| crystal | system | theory | remark | Bader charge on the attacked Zr atom [e] | leaving O Bader charge [e] | Bader effective charge of the Br atom originating from the molecule [e] | q_Bader(transferred H) [e] |
|---|---|---|---|---|---|---|---|
| amorphous Zr2Al2O7 | reaction Zr-O + HBr → Zr-Br + H-O of one molecule with one Zr-O bond, at one 2.03 Å bond picked for a low transition state, with the attacked Zr bonded to 7 O, and the leaving O to 1 Al and 2 Zr at angles of 104° and 129° to the bond, in the product | r2SCAN+rVV10 | a learned potential made the glass; other bonds change too; the molecule falls apart with no barrier; the attacked bond doesn't fully break | 2.65 | -1.46 | -0.73 | 0.64 |